Q: What does r2SCAN+rVV10 give for a substrate-free brookite-type TiO2 film ((111) orientation, 3 cation layers) (Miller indices referred to a 9.2 × 5.4 × 5.1 Å cell, clean surface) (remark: not checked against measurements)?
A: The mean bond length in cation layer 1 (counted from the surface, mean of both faces) is 1.898 Å and the mean bond length in cation layer 2 (counted from the surface, mean of both faces) is 1.936 Å.

Task: estimate the optB86b-vdW on r2SCAN geometries result for Na migration by the vacancy mechanism in NiAl (Pm-3m) (on Ni's site, paired with a vacancy of Ni) (remark: not checked against measurements; an upper bound; activation energies built on it missed their lab check).
Answer: migration barrier (in all three dimensions) 2.56 eV and top of the highest hop in which the guest moves (above the lowest guest-vacancy pair) 1.14 eV

Q: What does B3LYP-D4/C-PCM with no outer waters give for the [Fe(CN)5(H2O)]³⁻ anion in water (octahedral, singlet, ligand bound by 5 C; ligand, in any protonation state: cyanide) (remark: a species may have a lower form)?
A: The O-H bond length of the most positive H is 0.970 Å, the zero-point energy is 172.3 kJ/mol and the coordination number of Fe is 6.

Q: What does rev-vdW-DF2//r2SCAN+rVV10 give for the etch step (*O)SiF3 + H2O(g) → *OH + SiF3(OH)(g) (H2O breaking the last Si-O back bond; once the site has reacted with 1 HF) on amorphous SiO2 slab carrying 4.1 F atoms per nm² of surface (at the silicon atom originally bound to fluorine at 1.56, 1.57 and 1.57 Å and to oxygen at 1.61 Å, with the 1.61 Å bond being cleaved, 1.45 nm² slab model) (remark: r2SCAN+rVV10 missed its lab check on barriers; one patch of a glass that a learned potential made; one site of one small amorphous model; the surface is metastable, as it has a lower form)?
A: The activation barrier (from the adsorbed state) is 0.86 eV, the transition-state energy (relative to the separated reactants) is 0.59 eV, the reverse barrier (from the adsorbed products) is 1.11 eV and the overall barrier (largest rise from any state to a later one, desorption included) is 0.86 eV.

Task: estimate the PBE0-D3(BJ)/SMD//B3LYP-D4 with 12 explicit outer waters result for the reaction [Zn(C2H4NO2)(H2O)4]⁺ + C2H4NO2⁻ ⇌ [Zn(C2H4NO2)2(H2O)2] + 2 H2O in aqueous solution (ligand, in any protonation state: glycinate) (remark: the same calculation in ωB97M-V/SMD missed its lab check; the method's mean absolute error on like measurements is 2.2 log units).
Answer: log10 of the binding constant at 25 °C 4.8

Q: What does optB88-vdW//rev-vdW-DF2 give for the dissociation of adsorbed Mo(NH)F5 into adsorbed MoNF5 and H on Mo/N-terminated β-Mo2N(001) (remark: the same calculation in rev-vdW-DF2 missed its lab check)?
A: The activation barrier from the adsorbed reactant is 0.76 eV.

Q: What does RPBE//rev-vdW-DF2 give for the reaction cyclo[C(CCH)CHCHCHCHCH]* → cyclo[C(CCH)CCHCHCHCH]* + H* on Mo(110) precovered with 10.7 O per nm² (1.12 nm² of surface per periodic cell) (remark: the layer has a lower arrangement that the search missed; the layer rearranges into a higher form than its reference, and a lower one may exist; any barrier to entering the layer is left out)?
A: The energy of the transition state relative to the gas-phase reactant is -0.53 eV.

Task: estimate the scalar-relativistic ωB97M-V result for the Zr + Lu system (two neutral atoms in free space) (ΔE = E_pair − ΣE_atom, lowest electronic state identified) (remark: not checked against measurements).
Answer: interaction energy (0.35 Å apart) 9580.2 eV, interaction energy (0.4 Å apart) 6561.0 eV, interaction energy (0.45 Å apart) 4619.8 eV, interaction energy (0.5 Å apart) 3282.7 eV, interaction energy (0.6 Å apart) 1707.2 eV and interaction energy (0.7 Å apart) 962.5 eV